Mg15BeO16 (space group P42/nmc) by r²SCAN0 → calculated smallest direct band-gap energy E_g,dir 4.31 eV, ρ 2.46 g/cm³, E_hull (compound itself excluded from the hull) 447 meV per atom
IrK3O5 (space group #71) by DFT (r2SCAN) → G-modulus 25 GPa, Young's modulus (Y) 64 GPa
TaNi2Cu3O6 (space group #12) by r²SCAN+U → ρ 7.00 g/cm³, E_hull (compound itself excluded from the hull) 21 meV per atom
Pt2BP7F24 (space group #6), (011)-oriented surface by r²SCAN+rVV10 → E_surf 0.09 J/m²
ZrSrTeO6 (space group #149) by DFT (r2SCAN) → total magnetic moment per atom 0.00 μ_B/atom
Ti3HfO8 (space group #115) by r²SCAN+U → bulk modulus K 194 GPa
GaAl2N3 (space group P61), (10-10) surface by DFT (r2SCAN) → E_surf 2.32 J/m²
Mg3CaS4 (space group #31) by hybrid DFT (HSE06) → calculated smallest direct band-gap energy E_g,dir 4.33 eV, ρ 2.05 g/cm³
Al4AsP3 (space group #156) by r²SCAN+rVV10 → cell volume per atom 20.9 Å^3/atom
Cu2SiSe3 (space group Cc), (010) surface by RPBE → RPBE adsorption energy of H -0.25 eV
Sn2NaK3O6 (space group #12) by DFT (r2SCAN) → G-modulus 52 GPa, Young's modulus (Y) 131 GPa
SrMgSiO4 (space group Pnma) by r²SCAN+U ΔSCF, scaled to measurement → estimated lowest 4f→5d absorption energy of Ce³⁺ 3.45 eV